According to a mean-field microkinetic model on r2SCAN+rVV10//rev-vdW-DF2 (worse than guessing on published processes), a thermal ALD NiSi film on a NiSi(111) substrate with mixed Ni/Si termination, dosed with Ni(C5H4C2H5)2, then Si₃H₈ (doses: 10 Pa for 2 s then 100 Pa for 10 s, with 5 s purges) (remark: this model missed its lab check; growth from the precursor alone may be false; the model has no sink for the precursor's carbon, so any that stays limits growth; self-limited growth, off the film's composition, with solid SiC favoured; not yet steady) has a net Ni growth per cycle (200 °C) of 0.98 atoms/nm² and a net Si growth per cycle (200 °C) of 1.9 atoms/nm².